crystal & symmetry & theory & mean electron mass [electron masses] & expt. \\
\hline
ZrSnS$_{4}$ & P2/m & r2SCAN meta-GGA & 0.42 & - \\
niobium oxynitride (NbON) & Pmmn & r²SCAN+D4 & 0.48 & - \\
GaTeI & P2$_{1}$/c & r²SCAN+D4 & 0.71 & - \\
barium zincate (BaZnO$_{2}$) & P3$_{1}$21 & r2SCAN meta-GGA & 0.40 & - \\
LiZn$_{2}$BO$_{4}$ & I-42m & r2SCAN meta-GGA & 0.39 & - \\
TlI3 & Pnma & r²SCAN+rVV10 & 1.07 & - \\
CrSeI & Pmmn & r²SCAN+rVV10 & 0.71 & - \\
TiSb$_{2}$O$_{6}$ & P3 & r²SCAN+rVV10 & 1.47 & - \\
Tl$_{2}$HfS$_{3}$ & P2$_{1}$/m & r²SCAN+rVV10 & 0.46 & - \\
ordered In$_{0.25}$Ga$_{0.75}$Se & Pm & r²SCAN+rVV10 & 0.15 & - \\
KNaZnO$_{2}$ & C2/m & r2SCAN meta-GGA & 0.37 & - \\
LiScS$_{2}$ & R-3m & r2SCAN meta-GGA & 0.61 & - \\
BaYCuTe$_{3}$ & Cmcm & r2SCAN meta-GGA & 0.52 & - \\
ordered BiI$_{0.75}$Br$_{0.25}$ & Cmc2$_{1}$ & r²SCAN+rVV10 & 0.28 & - \\
BaCu$_{2}$Se$_{2}$ & Pnma & r²SCAN+rVV10 & 0.38 & - \\
GeSb$_{2}$Se$_{4}$ & R-3m & r²SCAN+rVV10 & 0.19 & - \\
Cs2NaBiBr6 & Fm-3m & r²SCAN+rVV10 & 0.47 & - \\
CaZn$_{2}$As$_{2}$ & P-3m1 & r2SCAN meta-GGA & 0.19 & - \\
NaGaTe2 & I4/mcm & r2SCAN meta-GGA & 0.21 & - \\
indium oxychloride (InOCl) & Pmmn & r2SCAN meta-GGA & 0.35 & - \\
Y$_{2}$Se$_{3}$Br & Immm & r2SCAN meta-GGA & 0.39 & - \\
MoO3-II & P21/m & r²SCAN+D4 & 1.08 & - \\
ordered Ba$_{0.5}$Sr$_{0.5}$O & R-3m & r2SCAN meta-GGA & 0.66 & - \\
Mg$_{2}$P$_{2}$Se$_{6}$ & P-31m & r²SCAN+rVV10 & 0.58 & - \\
SrGa$_{2}$SnO$_{6}$ & R-3 & r2SCAN meta-GGA & 0.37 & - \\
rhombohedral copper(I) iodide & R-3m & r²SCAN+D4 & 0.26 & CuI (F-43m): electron mass 0.3 m_e (from emission band temperature shift, exciton-electron collision emission) \\
thallium hafnium bromide (Tl$_{2}$HfBr$_{6}$) & Fm-3m & r²SCAN+rVV10 & 1.61 & - \\
AsP & Cmc2$_{1}$ & r2SCAN meta-GGA & 0.40 & - \\
Ba$_{3}$PbS$_{4}$ & I4/mmm & r2SCAN meta-GGA & 0.34 & - \\
ordered GeSe$_{0.75}$S$_{0.25}$ & Pm & r²SCAN+rVV10 & 0.30 & - \\
TlPb$_{4}$CuTe$_{5}$ & I-4 & r2SCAN meta-GGA & 0.24 & - \\
Ba$_{2}$HgWO$_{6}$ & R-3 & r2SCAN meta-GGA & 0.44 & - \\